First-principles data

Sr2LaRuO6 in C2/m
functional: r2SCAN
energy separation to the next valence band of the same spin: 0.06 eV

Li2PbMnF6 in R3
functional: r2SCAN+U
energy separation to the next valence band of the same spin: 0.02 eV

Ba2TmCu3O6 in P4/mmm
functional: r2SCAN
energy separation to the next valence band of the same spin: 0.00 eV

Cs2Li2FeO4 in P-1
functional: r2SCAN+U
energy separation to the next valence band of the same spin: 0.00 eV

BaSn2VCl8 in P-1
functional: r2SCAN+U+rVV10
energy separation to the next valence band of the same spin: 0.02 eV

Cs4CrS4 in P42/nmc
functional: r2SCAN+rVV10
energy separation to the next valence band of the same spin: 0.00 eV

BaTm2NiO5 in Pnma
functional: r2SCAN+U
energy separation to the next valence band of the same spin: 0.00 eV

BaEuZr2O6 in P4/mmm
functional: r2SCAN
energy separation to the next valence band of the same spin: 0.00 eV

Cs2CePmS4 in P2/m
functional: r2SCAN+rVV10
energy separation to the next valence band of the same spin: 1.93 eV
separation of the valence-band edges of the two spin channels: 1.99 eV

Rb2NiAuBr6 in I4/mmm
functional: r2SCAN+U+rVV10
energy separation to the next valence band of the same spin: 0.47 eV

Ra2FeTaO6 in Fm-3m
functional: r2SCAN+U
energy separation to the next valence band of the same spin: 0.00 eV

NiMn5O4(BO3)2 in Pmc21
functional: r2SCAN+U
energy separation to the next valence band of the same spin: 0.23 eV